crystal; space group; method; result
La2NiIr2; #71; DFT-r2SCAN; "dNN(Ni–Ir) 2.54 angstrom; dNN(La–Ir) 2.97 angstrom"
RbCr2Se4; #12; r²SCAN+rVV10; "dNN(Cr–Se) 2.51 angstrom; dNN(Rb–Se) 3.39 angstrom"
C26H34Cl2N6O4; #2; r²SCAN+rVV10; "dNN(H–O) 0.97 angstrom; dNN(H–N) 1.03 angstrom; dNN(C–H) 1.08 angstrom; dNN(C–N) 1.32 angstrom; shortest C–C distance 1.36 angstrom; dNN(H–Cl) 2.16 angstrom"
EuFe2AsN; #63; DFT-r2SCAN; "dNN(Fe–N) 1.85 angstrom; dNN(Fe–As) 2.46 angstrom; dNN(Eu–N) 2.63 angstrom"
ZrTa2Si; #63; DFT-r2SCAN; "dNN(Ta–Si) 2.60 angstrom; dNN(Zr–Si) 2.79 angstrom"
BaMg4Ag2Zn; #166; DFT-r2SCAN; "dNN(Mg–Zn) 2.70 angstrom; dNN(Mg–Ag) 2.75 angstrom; dNN(Ba–Mg) 3.69 angstrom"
SrRh; #63; DFT-r2SCAN; "shortest Rh–Rh distance 2.40 angstrom; dNN(Sr–Rh) 3.04 angstrom"
LaNiCuGaSn; #129; DFT-r2SCAN; "dNN(Ni–Ga) 2.43 angstrom; dNN(Ni–Sn) 2.53 angstrom; dNN(Cu–Sn) 2.63 angstrom; dNN(La–Ga) 3.29 angstrom"
MnRhTiO6; #163; r²SCAN+U; "dNN(Mn–O) 1.92 angstrom; dNN(Ti–O) 1.95 angstrom; dNN(Rh–O) 1.98 angstrom"
C6H14N4O8S2; Cc; r²SCAN+rVV10; "dNN(H–N) 1.01 angstrom; dNN(H–O) 1.06 angstrom; dNN(C–H) 1.08 angstrom; dNN(C–N) 1.37 angstrom; dNN(O–S) 1.45 angstrom"
KIn2TiCl6; #2; r²SCAN+U+rVV10; "dNN(Ti–Cl) 2.39 angstrom; dNN(In–Cl) 2.96 angstrom; dNN(K–Cl) 3.05 angstrom"
ScZr2Al; Cmcm; DFT-r2SCAN; "shortest Zr–Zr distance 2.98 angstrom; dNN(Sc–Zr) 3.01 angstrom; dNN(Zr–Al) 3.06 angstrom"